DFT results

crystal & system & theory & remark & result \\
\hline
gamma2′-CdAu & - & TASK & not checked against measurements & product ρλ of resistivity and mean free path (constant mean free path, along a) 8.88 ×10⁻¹⁶ Ω m²; product ρλ of resistivity and mean free path (constant mean free path, along b) 9.45 ×10⁻¹⁶ Ω m²; product ρλ of resistivity and mean free path (constant mean free path, along c) 9.58 ×10⁻¹⁶ Ω m²; product ρλ of resistivity and mean free path (constant mean free path, averaged over directions) 9.29 ×10⁻¹⁶ Ω m² \\
In-Ga-Zn oxide (amorphous, 10:1:1 metal atomic ratio) & O atom (bonded to 4 In at 2.19 to 2.30 Å), non-defective cell, melt-quench realization 3 & r2SCAN with semicore states & such values missed their lab check; a learned potential made the glass & quadrupole coupling C_Q of ¹⁷O 2.60 MHz \\
CH3CCC(CH3)O adsorbed on Al/Rh-terminated RhAl(110) & - & optB88-vdW//rev-vdW-DF2 & the same calculation in rev-vdW-DF2 missed its lab check on binding energies & harmonic free energy of adsorption at 10 Pa (200 °C) -1.24 eV; harmonic free energy of adsorption at 10 Pa (300 °C) -0.93 eV; harmonic free energy of adsorption at 10 Pa (400 °C) -0.62 eV \\
gas-phase dissociative electron attachment e⁻ + SnH3(vinyl) → SnH2(vinyl)⁻ + H & - & PBE0-D3(BJ)//ωB97X-D3(BJ) & not checked against measurements & thermochemical threshold energy at 0 K 1.26 eV \\